Computed values

Crystal  Symmetry  Method  Result
CsP4N7  Pnma  DFT (r2SCAN)  average partial charge on cesium by Bader partitioning 0.85 e; average partial charge on phosphorus by Bader partitioning 3.65 e; average partial charge on nitrogen by Bader partitioning -2.20 e
Ni5Te4  I4/m  DFT (r2SCAN)  electronic DOS at the Fermi energy 0.71 per eV per atom
Ba3CaS4  P4/mmm  r2SCAN+rVV10  Bader volume averaged over Ba sites 26.9 Å³; Bader volume averaged over Ca sites 15.5 Å³; Bader volume averaged over S sites 37.0 Å³
Mg4InBi  P4/mmm  DFT (r2SCAN)  electronic density of states N(E_F) with SO coupling 0.08 per eV per atom
Sr2Pd6GaAs  R-3m  DFT (r2SCAN)  heat of formation -0.7 eV per atom
Sn3S4  R-3m  r2SCAN+rVV10  lightness (L*) 63; CIE a* -5; b* (CIELAB color) -12; CIE 1976 a,b chroma 13
Zr2Pd2CuAuIn2  P-4m2  DFT (r2SCAN)  unscreened Drude plasma energy 4.22 eV; smallest principal value of unscreened ħω_p 4.06 eV; energy of the lowest plasmon mode 12.88 eV; plasmonic FOM (−Re ε/Im ε) at 633 nm 0.01; solar absorptivity of the opaque material 48 %; VLT (10 nm film) 38 %
C3H7BaN3O3S3  P2_1/c  r2SCAN+rVV10  N 2p electron count per atom (filled states) 3.6; occupied N 2p band centre relative to the VBM -4.90 eV; H 1s electron count per atom (filled states) 0.4; occupied H 1s band centre relative to the VBM -7.74 eV; S 3p electron count per atom (filled states) 4.4; occupied S 3p band centre relative to the VBM -1.51 eV